[TASK] complex of one oxygen vacancy and one added hydrogen atom near the boundary between an amorphous Al2O3 film and bixbyite-phase In2O3(001), 0.1 Å deep in a-Al2O3, measured from interface 1 (remark: one site in one model; a metastable level in HSE06; the passivant doesn't stay bonded at the defect; the same calculation in HSE06 missed its lab check): position of the +3/+2 defect level above the bixbyite In2O3 valence band maximum = 2.08 eV, position of the +2/+1 defect level above the bixbyite In2O3 valence band maximum = 1.85 eV